* GaP (F-43m) with 6.25% of the P atoms replaced by C (1.5×10²¹ cm⁻³), periodic doping, neutral charge state, lattice vectors held at pristine r2SCAN values, -43m symmetry at the dopant: DFT (r2SCAN) (remark: not checked against measurements) average C nearest-neighbor distance 2.043 Å, C off-center displacement 0.00 Å, mean undoped-host bond length at the substitution site 2.361 Å
* GaSb:C (F-43m, N_C = 2.7×10²⁰ cm⁻³, 1.56% of Sb sites), charge-neutral periodic doping, cell fixed to the undoped r2SCAN+rVV10 lattice, dopant site symmetry -43m: DFT (r2SCAN) (remark: not checked against measurements) average C nearest-neighbor distance 2.077 Å, C off-center displacement 0.00 Å, mean undoped-host bond length at the substitution site 2.643 Å
* AlAs:C (F-43m, N_C = 6.8×10²⁰ cm⁻³, 3.12% of As sites), periodic doping, neutral charge state, lattice vectors held at pristine r2SCAN values, -43m symmetry at the dopant: DFT (r2SCAN) (remark: not checked against measurements) average C nearest-neighbor distance 2.025 Å, C off-center displacement 0.00 Å, mean undoped-host bond length at the substitution site 2.459 Å